compound; space group; case; method; remark; shortest Pt–C interatomic distance [angstrom]; k_stretch(Pt–C) for the nearest C [eV/Å²]; 2nd shortest Pt-C interatomic distance around Pt [angstrom]; bond-stretching force constant between platinum and its 2nd closest carbon atom [eV/Å²]; shortest Pt–Si interatomic distance [angstrom]; k_stretch(Pt–Si) for the nearest Si [eV/Å²]
4H-SiC; P63mc; interstitial Pt, 4H polytype, neutral; HSE06; from a small supercell, whose images affect the defect strongly; 1.98; 22.4; 1.99; 20.6; 2.11; 24.2